At the GW (G0W0@HSE06) level, Sn2Pb2SSe3 (No. 156) (at a pressure of 3 GPa) shows a calculated bandgap of 0.9 eV.
At the HSE level, MgZnS2 (No. 26) shows a lattice parameter a of 3.921 Å, a lattice constant b of 6.808 Å, a unit-cell edge length c of 6.376 Å, a ρ_calc of 3.001 g/cm³, an average nearest-neighbour interatomic distance of 2.373 Å and a minimum first-shell coordination distance d_min of S of 2.347 Å.